Computed values

Calculations on Cl$_{6}$CsLiSe in No. 149 with r²SCAN+rVV10 yield a nearest neighbours (Se–Cl) of 2.42 Å, a nearest neighbours (Li–Cl) of 2.53 Å and a nearest neighbours (Cs–Cl) of 3.41 Å.